Simulation summary

LaYO3 (space group P3m1), -2.25% biaxial strain in the (0001) plane, other dimensions held by SCAN => calculated band-gap energy 4.61 eV
Cu6MgAl (space group Fm-3m) by DFT (r2SCAN) => calculated band-gap energy 0.00 eV
ε-TiO by HSE12 => calculated band-gap energy 0.00 eV
tetragonal InPd3Pt4 (space group I4/mmm) by hybrid DFT (HSE06) => calculated band-gap energy 0.00 eV
MgCdZn (space group Imma) by hybrid DFT (HSE06) => calculated band-gap energy 0.00 eV
15R-SiC (space group R3m), uniaxial [11-20] strain of +1.6%, laterally clamped by AM05 => calculated band-gap energy 1.71 eV; vs experiment: unstrained SiC (15R, R3m): band gap = 3.0 eV (indirect)
Zr4C3O (space group Pm-3m) by TM => calculated band-gap energy 0.00 eV
tetragonal AlCo3V2 (space group P4/mmm) by DFT (r2SCAN) => calculated band-gap energy 0.00 eV